First-principles data

[r2SCAN] P6₃mc phase of ZnO with 2.08% of its oxygen atoms replaced by fluorine (8.8×10²⁰ cm⁻³), neutral dopant in a 3m configuration, repeated periodically, cell clamped at the dopant-free r2SCAN lattice (remark: not checked against measurements): mean nearest-neighbour distance of fluorine = 2.162 Å, smallest interatomic separation between F and its nearest neighbors (NN) = 2.156 Å, maximum nearest-neighbour distance of F = 2.180 Å, displacement of the F atom from its ideal lattice site = 0.02 Å, mean NN distance dNN of the replaced atom (undoped host) = 1.973 Å
[r2SCAN] F-doped ZnO (P63mc, 6.25% of O sites substituted, 2.6×10²¹ cm⁻³), neutral dopant in a 3m configuration, repeated periodically, cell clamped at the dopant-free r2SCAN lattice (remark: not checked against measurements): mean nearest-neighbour distance of fluorine = 2.131 Å, smallest interatomic separation between F and its nearest neighbors (NN) = 2.116 Å, maximum nearest-neighbour distance of F = 2.178 Å, displacement of the F atom from its ideal lattice site = 0.02 Å, mean NN distance dNN of the replaced atom (undoped host) = 1.973 Å